Simulation summary

Calculations on Bi$_{2}$AlGa (I$\bar{4}$2d) with PET-OMat-S (machine-learned potential) (remark: without LO-TO splitting) yield a top zone-centre optical mode of 269 cm^-1.
Calculations on SnCsF$_{3}$ (Pnma) with DFT (PBEsol) (remark: doubtful: this method may have relaxed the cell to another structure than the given one; without LO-TO splitting) yield a top zone-centre optical mode of 464 cm^-1.
With PET-MAD-S 1.6 (machine-learned potential), we obtain for Sr2LaTe3 (P-3m1) (remark: without LO-TO splitting) a top zone-centre optical mode of 141 cm^-1.
Calculations on PdCaGe (P2$_{1}$/c) with PET-MAD-S 1.6 (machine-learned potential) (remark: without LO-TO splitting) yield a top zone-centre optical mode of 232 cm^-1.